First-principles data

We ran r²SCAN+rVV10 with HSE06 band edges on the chromium interstitial (Cr_i) in ordered In0.75Al0.25As (P-43m) (atomically ordered alloy) (remark: a lower state may be missing; spin-orbit coupling matters here, and is left out; less sure for a partly filled d or f shell; a charge may not be stable) and found that its (2+/+) double donor level above the valence band is 0.13 eV and its (2+/+) double donor level below the conduction band is 0.91 eV.
We ran r²SCAN+rVV10 on P on Se's site in free-standing monolayer GaSe (remark: such values missed their lab check) and found that its (+/0) donor level above the valence band is 0.01 eV, its (+/0) donor level below the conduction band is 2.58 eV, its ε(+1/0) − E_vac is -6.07 eV, its (0/-) acceptor level above the valence band is 0.97 eV, its (0/-) acceptor level below the conduction band is 1.62 eV and its ε(0/-1) − E_vac is -5.11 eV.
When Mg substituting for Mo in free-standing monolayer 2H-MoS2 is calculated with rev-vdW-DF2 (remark: such values missed their lab check), the (+/0) donor level above the valence band is 0.00 eV, the (+/0) donor level below the conduction band is 1.73 eV, the ε(+1/0) − E_vac is -6.16 eV, the (0/-) acceptor level above the valence band is 0.93 eV, the (0/-) acceptor level below the conduction band is 0.80 eV and the ε(0/-1) − E_vac is -5.23 eV.
We ran rev-vdW-DF2 on Cr on Zr's site in free-standing monolayer 1T-ZrS2 (remark: a shallow level, mostly set by the cell's size; depends on the cell's size; one charge is never the lowest in HSE06 (negative U); such values missed their lab check) and found that its (0/-) acceptor level above the valence band is 0.22 eV, its (0/-) acceptor level below the conduction band is 0.92 eV and its ε(0/-1) − E_vac is -6.38 eV.
We ran DD-RSH-CAM on interstitial Ni in C (Fd-3m) (remark: a lower state may be missing; less sure for a partly filled d or f shell; this method missed its lab check) and found that its (+/0) donor level above the valence band is 1.21 eV and its (+/0) donor level below the conduction band is 4.35 eV.
We ran G0W0 from r²SCAN + r²SCAN relaxation energies on Au on Ti's site in rutile TiO2 (P42/mnm) (remark: spin-orbit coupling matters here, and is left out; less sure for a partly filled d or f shell; the host's gap is unsure; not converged with the cell's size; not checked against measurements) and found that its (+/-) transition level above the valence band is 1.39 eV.
We ran DD-r²SCAN on the vacancy–arsenic complex (V_O–As_Si) in quartz (silica) (P3221) (total magnetic moment 1 μB for q = +2 and 0 μB for q = +1, metastable configuration at q = +2) and found that its (2+/+) double donor level above the valence band is 2.10 eV and its (2+/+) double donor level below the conduction band is 8.48 eV.
We ran r2SCAN on interstitial silicon (Si_i) in β-silicon nitride (net magnetization 0 μB (q = +2), 1 μB (q = +1)) (remark: this method missed its lab check) and found that its (2+/+) double donor level above the valence band is 1.57 eV and its (2+/+) double donor level below the conduction band is 3.42 eV.